HSE06 gives Ba2Ca3Bi4 (space group P21/c) a calculated min. direct gap of 0.82 eV, a calculated SOC-corrected band gap of 0.31 eV and a calculated lowest direct energy gap with spin–orbit effects of 0.44 eV.